Computed values

Compound, Space group, System, Method, Ionization potential [eV]
MgHg2Te3, "Cmc21, No. 36", "(1 0 0)-oriented surface, 6.9 Å thin film", HSE, 6.00